## gaseous GeH3(vinyl)⁺, doublet, cation of: vinylgermane
ωB97X-D3(BJ) results
maximum bond angle θ(H-Ge-H): 116 degrees